Computed values

amorphous SiO2 with 4.1 OH per nm², reaction O-H* + Ru(EtCp)2 → O-Ru(EtCp)* + EtCpH (Ru(EtCp)2 = bis(ethylcyclopentadienyl)ruthenium) at a full inhibitor layer of 2,2,6,6-tetramethyl-3,5-heptanedione (enol) (bound by Hthd + OH* → C11H19O2* + H2O; 1.4 per nm²), 1.45 nm² cell, gas at 10 Pa by transition-state theory on HSE06-D3(BJ)//r²SCAN+rVV10 (remark: not checked against measurements; one patch of a glass that a learned potential made; the reference layer relaxed to a lower form; the slab has a lower form; with estimated vibrations) → Arrhenius E_a of the reaction from the adsorbed state at 250 °C 3.50 eV, log10 of the first-order rate constant for reaction of the adsorbed species, in s⁻¹, at 250 °C -22.6, common logarithm of the rate coefficient for the reverse process (per second) at 250 °C 6.7, Arrhenius activation energy for desorption of the gaseous product at 250 °C 1.21 eV, log10 of the desorption rate constant of the gaseous product in s⁻¹ at 250 °C 6.0, decadic logarithm of the reaction probability per incident molecule at 250 °C -34.0
amorphous Al₂O₃ with 7.2 OH/nm², reaction [C6H5N]H* + AlMe3 → [C6H5N]AlMe2* + CH4 (AlMe3 = trimethylaluminium) at a full inhibitor layer of aniline (bound by aniline + OH* → C6H6N* + H2O; 4.5 per nm²), less one molecule per cell,, 1.11 nm² cell, gas at 10 Pa by transition-state theory on rev-vdW-DF2//r²SCAN+rVV10 (remark: not checked against measurements; one patch of a glass that a learned potential made; the slab has a lower form; with estimated vibrations) → Arrhenius E_a of the reaction from the adsorbed state at 250 °C 0.85 eV, log10 of the first-order rate constant for reaction of the adsorbed species, in s⁻¹, at 250 °C 1.0, common logarithm of the rate coefficient for the reverse process (per second) at 250 °C 0.4, decadic logarithm of the reaction probability per incident molecule at 250 °C -7.9
hydroxylated monoclinic ZrO2(-111), with 4.5 bridging OH per nm², reaction O-H* + HfCl4 → O-HfCl3* + HCl at a full inhibitor layer of ethanol (bound by EtOH + OH* → C2H5O* + H2O; 4.5 per nm²), less one molecule per cell,, 1.33 nm² cell, gas at 10 Pa by transition-state theory on HSE06-D3(BJ)//r²SCAN+rVV10 (remark: not checked against measurements; from a constrained structure, not a true saddle; the true top may be higher; with estimated vibrations) → Arrhenius E_a of the reaction from the adsorbed state at 250 °C 0.58 eV, log10 of the first-order rate constant for reaction of the adsorbed species, in s⁻¹, at 250 °C 7.5, decadic logarithm of the reaction probability per incident molecule at 250 °C 0.0
bare TiN(100) slab, reaction MoCl5 → MoCl4* + Cl*, 1.16 nm² cell, gas at 10 Pa by transition-state theory on r²SCAN+rVV10 (remark: this method missed its lab check on sticking probabilities) → Arrhenius E_a of the reaction from the adsorbed state at 250 °C 0.94 eV, log10 of the first-order pre-exponential factor for reaction of the adsorbed species in s⁻¹ at 250 °C 12.8, log10 of the first-order rate constant for reaction of the adsorbed species, in s⁻¹, at 250 °C 3.7, common logarithm of the rate coefficient for the reverse process (per second) at 250 °C 1.5, log10 of forward reaction events per site per second at 250 °C, disregarding the reverse reaction 3.6
bare Cu(111), reaction Si2Cl6 → Si(SiCl3)Cl2* + Cl*, 0.88 nm² cell, gas at 10 Pa by transition-state theory on optB88-vdW//r²SCAN+rVV10 (remark: r2SCAN+rVV10 missed its lab check on sticking probabilities; a lower, reacted state exists; with estimated vibrations) → Arrhenius E_a of the reaction from the adsorbed state at 250 °C 0.80 eV, log10 of the first-order rate constant for reaction of the adsorbed species, in s⁻¹, at 250 °C 5.1, common logarithm of the rate coefficient for the reverse process (per second) at 250 °C -3.7, decadic logarithm of the reaction probability per incident molecule at 250 °C -6.4
clean Ru(0001), reaction [CHO2]* + HfCl4 → Cl* + [CHO2]HfCl3* at a full inhibitor layer of HCOOH (bound by HCOOH → CHO2* + ½ H2; 7.6 per nm²), less one molecule per cell,, 1.57 nm² cell, gas at 10 Pa by transition-state theory on optB88-vdW//r²SCAN+rVV10 (remark: not checked against measurements; with estimated vibrations) → Arrhenius E_a of the reaction from the adsorbed state at 250 °C 0.33 eV, log10 of the first-order rate constant for reaction of the adsorbed species, in s⁻¹, at 250 °C 9.9, common logarithm of the rate coefficient for the reverse process (per second) at 250 °C 12.7, log10 of forward reaction events per site per second at 250 °C, disregarding the reverse reaction 4.1
a-Si₃N₄ with 4.3 NH₂/nm² and 4.3 NH/nm², reaction N-H* + SiMe3(NHSiMe3) → N-SiMe3* + SiMe3(NH2) (SiMe3(NHSiMe3) = hexamethyldisilazane), 1.16 nm² cell, gas at 10 Pa by transition-state theory on optB88-vdW//r²SCAN+rVV10 (remark: r2SCAN+rVV10 missed its lab check on sticking probabilities; its edge-sharing tetrahedra may be unusually reactive; one patch of a glass that a learned potential made; the slab has a lower form) → Arrhenius E_a of the reaction from the adsorbed state at 250 °C 1.63 eV, log10 of the first-order rate constant for reaction of the adsorbed species, in s⁻¹, at 250 °C -3.6, common logarithm of the rate coefficient for the reverse process (per second) at 250 °C -5.5, decadic logarithm of the reaction probability per incident molecule at 250 °C -13.2
amorphous HfO₂ with 6.7 OH/nm², reaction O-H* + MoCl5 → O-MoCl4* + HCl at a full inhibitor layer of acetylacetone (enol) (bound by Hacac + OH* → C5H7O2* + H2O; 3.3 per nm²), less one molecule per cell,, 1.19 nm² cell, gas at 10 Pa by transition-state theory on HSE06-D3(BJ)//r²SCAN+rVV10 (remark: not checked against measurements; its electronic state is in doubt; one patch of a glass that a learned potential made; with estimated vibrations) → Arrhenius E_a of the reaction from the adsorbed state at 400 °C 0.11 eV, log10 of the first-order rate constant for reaction of the adsorbed species, in s⁻¹, at 400 °C 11.3
clean Mo(110), reaction BuSH → SBu* + H* (by S-H scission; BuSH = butanethiol), 1.12 nm² cell, gas at 10 Pa by transition-state theory on r²SCAN+rVV10 (remark: this method missed its lab check on sticking probabilities) → Arrhenius E_a of the reaction from the adsorbed state at 250 °C 0.12 eV, log10 of the first-order pre-exponential factor for reaction of the adsorbed species in s⁻¹ at 250 °C 12.3, log10 of the first-order rate constant for reaction of the adsorbed species, in s⁻¹, at 250 °C 11.1, common logarithm of the rate coefficient for the reverse process (per second) at 250 °C -5.9, decadic logarithm of the reaction probability per incident molecule at 250 °C 0.0
bare W(110), reaction MoOCl4 → MoOCl3* + Cl* at a full inhibitor layer of butanethiol (bound by BuSH → C4H9* + S* + ½ H2; 2.7 per nm²), less one molecule per cell,, 1.48 nm² cell, gas at 10 Pa by transition-state theory on optB88-vdW//r²SCAN+rVV10 (remark: not checked against measurements; with estimated vibrations) → Arrhenius E_a of the reaction from the adsorbed state at 400 °C 0.21 eV, log10 of the first-order rate constant for reaction of the adsorbed species, in s⁻¹, at 400 °C 11.6, log10 of forward reaction events per site per second at 400 °C, disregarding the reverse reaction 4.1
bare Co(0001), reaction Ru(tmm)(CO)3 → Ru(tmm)(CO)2* + CO* (Ru(tmm)(CO)3 = tricarbonyl(trimethylenemethane)ruthenium) at a full inhibitor layer of (dimethylamino)trimethylsilane (bound by SiMe3(NMe2) → SiC5H14N* + ½ H2; 2.0 per nm²), 1.47 nm² cell, gas at 10 Pa by transition-state theory on rev-vdW-DF2//r²SCAN+rVV10 (remark: not checked against measurements; from a constrained structure, not a true saddle; the inhibitors move aside, over an unknown barrier; the top may be a constrained point on the way into the layer; with estimated vibrations) → Arrhenius E_a of the reaction from the adsorbed state at 250 °C 0.37 eV, log10 of the first-order rate constant for reaction of the adsorbed species, in s⁻¹, at 250 °C 8.2, common logarithm of the rate coefficient for the reverse process (per second) at 250 °C -4.8, decadic logarithm of the reaction probability per incident molecule at 250 °C -5.0